[HSE06] hafnium zirconate in I41md, Ta_Hf center, 1-in-4 replacement: cell parameter a = 7.165 angstrom, lattice parameter c = 10.32 angstrom, average distance from the impurity site to the 4 nearest atoms = 2.006 angstrom, relative variation of the volume per atom = -0.613 %